## SrPtGa3 (I4mm), at 5 GPa
r²SCAN+rVV10 results
volume: 19.0 Å³ per atom

## Ca<sub>2</sub>ThS<sub>4</sub> (Cmmm), uniaxially strained by -1.5% along [001]
r²SCAN results
longest distance from Th to its first shell of neighbours: 2.786 Å
mean transverse strain: 0.407 %

## Ba<sub>2</sub>MgSe<sub>3</sub> (Immm)
TASK results
calculated smallest direct gap: 3.495 eV

## beryllium telluride (BeTe) (P4<sub>2</sub>/mnm)
r²SCAN results
formation energy: -0.40 eV per atom

## ordered AlP<sub>0.5</sub>Sb<sub>0.5</sub> (P-4m2), +1% (110) biaxial strain
optPBE-vdW results
calculated band gap: 0.67 eV

## AlBP<sub>2</sub> (P3m1), cell parameters taken from GaBP<sub>2</sub>
HSE06 results
lowest optical phonon at the zone centre (negative if imaginary): 82.78 cm⁻¹

## half-Heusler TaIrGe
r²SCAN results
volume: 17.9 Å³ per atom

## Ir10NiAg (I4/mmm)
TM results
formation energy: 0.12 eV per atom